DFT results

| Compound | System | Method | Remark | Result |
|---|---|---|---|---|
| interstitial O near the interface of amorphous Al2O3 on amorphous InGaZn4O7 | 2.5 Å into the amorphous InGaZn4O7 from interface 2, bonded to 3 In at charge 0, bonded to 3 In at charge -2, Fermi level at the VBM of amorphous InGaZn4O7, against O2 molecules | DFT (r2SCAN) | one site in one model; includes a wider rearrangement of the stack; not converged with the cell's size; not checked against measurements | formation energy (charge -2) 2.52 eV |
| O at an interstitial site in low-density amorphous InGaZnO4, ρ = 4.75 g cm⁻³ | at a site where it rests at charge 0 as a peroxide ion, with O bonded to Zn at 2.01 Å, In at 2.25 Å, and O bonded to Ga at 1.90 Å, In at 2.27 Å, Fermi level at the conduction band minimum, against ½O2 | DFT (r2SCAN) | a learned potential made the glass; not checked against measurements, and a related check on crystals missed; one site in one model | formation energy (charge 0) 0.55 eV; formation energy (charge -2) -1.17 eV |
| O_i defect in amorphous In-Ga-Zn oxide, cation ratio In:Ga:Zn = 2:3:1 | at a site where it rests at charge 0 as a peroxide ion, with O bonded to Ga at 2.06 Å, Ga at 2.24 Å, In at 2.28 Å, and O bonded to In at 2.19 Å, In at 2.45 Å, Fermi level at the conduction band minimum, against ½O2 | DD-PBE0 | a learned potential made the glass; not checked against measurements, and a related check on crystals missed; a single hole may be bound too weakly; one site in one model | formation energy (charge -1) -0.47 eV |
| CH2NHC* on Si-terminated CoSi2(111) | - | RPBE//rev-vdW-DF2 | the same calculation in rev-vdW-DF2 missed its lab check | formation energy (against CH4(g), NH3(g) and H2(g)) 3.70 eV |